First-principles data

crystal  system  method  remark  result
amorphous HfO2 with 6.7 OH per nm²  reaction [CH3O3S]* + HfCp(NMe2)3 → NMe2* + [CH3O3S]Hf(C5H5)(NMe2)2* (HfCp(NMe2)3 = (cyclopentadienyl)tris(dimethylamido)hafnium) at a full inhibitor layer of methanesulfonic acid (bound by MeSO3H + OH* → CH3SO3* + H2O; 4.2 per nm²), less one molecule per cell,, 1.19 nm² cell  r2SCAN+rVV10  not checked against measurements; from a constrained structure, not a true saddle; one patch of a glass that a learned potential made; the reference layer relaxed to a lower form  ETS relative to the separated reactants 0.85 eV; energy barrier with respect to the adsorbed state 1.77 eV
amorphous Al₂O₃ with 7.2×10¹⁴ OH/cm²  reaction [CH3S]* + MoO2Cl2 → Cl* + [CH3S]MoO2Cl at a full inhibitor layer of methanethiol (bound by MeSH + OH* → CH3S* + H2O; 4.5 per nm²), less one molecule per cell,, 1.11 nm² periodic slab model  optB88-vdW//r2SCAN+rVV10  not checked against measurements; one patch of a glass that a learned potential made; the slab has a lower form  ETS relative to the separated reactants -0.43 eV; energy barrier with respect to the adsorbed state 0.94 eV; reaction energy from the separated reactants to the adsorbed products -1.24 eV; net reaction energy with reactants and products at infinite separation -0.28 eV
amorphous SiO₂ with 4.1×10¹⁴ OH/cm²  reaction O-H* + Si(NCO)4 → O-Si(NCO)3* + HNCO, 1.45 nm² periodic slab model  HSE06-D3(BJ)//r2SCAN+rVV10  r2SCAN+rVV10 missed its lab check on barriers; one patch of a glass that a learned potential made; the slab has a lower form  ETS relative to the separated reactants 0.24 eV
W native oxide, modeled as a-WO₃ with 4.1 OH/nm²  reaction O-H* + Mo(C6H6)2 → O-Mo(C6H6)(C6H6·H)*, 1.46 nm² periodic slab model  rev-vdW-DF2//r2SCAN+rVV10  r2SCAN+rVV10 missed its lab check on barriers; a lower path may exist; a spin crossing wasn't calculated; a structure isn't fully relaxed; one patch of a glass that a learned potential made; the path was followed in a higher electronic state  ETS relative to the separated reactants -0.11 eV
bare TiN(100) slab  reaction RuO4 → RuO3* + O* at a full inhibitor layer of butanethiol (bound by BuSH → C4H9S* + ½ H2; 5.6 per nm²), less one molecule per cell,, 1.78 nm² periodic slab model  optB88-vdW//r2SCAN+rVV10  not checked against measurements; its electronic state is in doubt; the inhibitors move aside, over an unknown barrier; the reference layer relaxed to a lower form; the top may be a constrained point on the way into the layer  ETS relative to the separated reactants -0.37 eV; inhibitor-induced shift in transition-state energy (inhibited minus uninhibited surface, each at its best site) 5.70 eV
pristine Ru(0001)  reaction HfI4 → HfI3* + I* at a full inhibitor layer of butanethiol (bound by BuSH → C4H9S* + ½ H2; 5.7 per nm²), less one molecule per cell,, 1.57 nm² periodic slab model  rev-vdW-DF2//r2SCAN+rVV10  not checked against measurements; the top may be a constrained point on the way into the layer  ETS relative to the separated reactants 2.43 eV; inhibitor-induced shift in transition-state energy (inhibited minus uninhibited surface, each at its best site) 7.36 eV
amorphous Si₃N₄ with surface densities of 4.3 NH₂ and 4.3 NH per nm²  reaction N-H* + HfCp(NMe2)3 → N-Hf(C5H5)(NMe2)2* + HNMe2 (HfCp(NMe2)3 = (cyclopentadienyl)tris(dimethylamido)hafnium) at a full inhibitor layer of butanoic acid (bound by nPrCOOH + NH2* → C4H7O2* + NH3; 4.3 per nm²), 1.16 nm² periodic slab model  optB88-vdW//r2SCAN+rVV10  not checked against measurements; from a constrained structure, not a true saddle; its edge-sharing tetrahedra may be unusually reactive; one patch of a glass that a learned potential made; the slab has a lower form  ETS relative to the separated reactants 4.74 eV; energy barrier with respect to the adsorbed state 5.91 eV; inhibitor-induced shift in transition-state energy (inhibited minus uninhibited surface, each at its best site) 5.36 eV
bare W(110)  reaction Si(OH)(OtBu)3 → C12H27O4Si* + H* (by C-H scission; Si(OH)(OtBu)3 = tris(tert-butoxy)(hydroxy)silane), 1.13 nm² cell  r2SCAN+rVV10  this method missed its lab check on barriers; crowded by its periodic images  ETS relative to the separated reactants -1.57 eV
pristine Cu(111)  reaction HfCl4 → HfCl3* + Cl* at a full inhibitor layer of butyl(dimethylamino)dimethylsilane (bound by SiMe2(nBu)(NMe2) → SiC8H20N* + ½ H2; 1.3 per nm²), less one molecule per cell,, 1.48 nm² periodic slab model  optB88-vdW//r2SCAN+rVV10  not checked against measurements  ETS relative to the separated reactants -1.06 eV; energy barrier with respect to the adsorbed state 0.12 eV; inhibitor-induced shift in transition-state energy (inhibited minus uninhibited surface, each at its best site) -0.35 eV; reaction energy from the separated reactants to the adsorbed products -1.12 eV
pristine Mo(110)  reaction MoO2Cl2 → MoOCl2* + O* at a full inhibitor layer of HCOOH (bound by HCOOH → CHO2* + ½ H2; 7.2 per nm²), 1.54 nm² periodic slab model  rev-vdW-DF2//r2SCAN+rVV10  not checked against measurements; from a constrained structure, not a true saddle  ETS relative to the separated reactants -0.04 eV; inhibitor-induced shift in transition-state energy (inhibited minus uninhibited surface, each at its best site) 4.60 eV
BPSG with an atomic ratio B:P:Si = 3:2:14 (modeled as Si₂₈B₆P₄O₇₅)  reaction P=O + H2O → P(OH)-OH of one molecule with one P=O bond, one reaction site chosen for a low transition state: 1.45 Å double bond, attacked P 4-fold coordinated by O, doubly bonded O coordinated to 1 P  rev-vdW-DF2 on r2SCAN+rVV10 geometries  barely checked against measurements; the glass is a bond-switching model; other bonds change too; probably about 0.2 eV too low, to judge by coupled cluster on molecules; the highest of 2 saddles; a higher saddle may lie on the way  ΔE‡ (relative to the separated gas molecule and glass) 0.60 eV
methylated silica glass (SiCOH) with equal numbers of methyl groups and Si atoms (simulation cell Si₂₂C₂₂O₃₃H₆₆)  reaction Si-O + H2O → Si-OH + H-O of one molecule with one Si-O bond, 3 typical bonds, averaged  rev-vdW-DF2 on r2SCAN+rVV10 geometries  barely checked against measurements; the glass is a bond-switching model; probably about 0.2 eV too low, to judge by coupled cluster on molecules  ΔE‡ (relative to the separated gas molecule and glass) 1.26 eV; Ea (from the molecule's lowest state next to the bond) 1.48 eV
Si₃₂C₁₆O₄₈H₃₂ model of organosilicate glass (SiCOH) in which one bridge in four is CH₂  reaction Si-O + NH3 → Si-NH2 + H-O of one molecule with one Si-O bond, single typical site: bond length 1.62 Å, Si under attack with 4 O neighbors, departing O with 2 Si neighbors and a bond angle of 144°  r2SCAN on r2SCAN+rVV10 geometries  barely checked against measurements; the glass is a bond-switching model; probably about 0.2 eV too low, to judge by coupled cluster on molecules  ΔE‡ (relative to the separated gas molecule and glass) 2.15 eV; Ea (from the molecule's lowest state next to the bond) 2.08 eV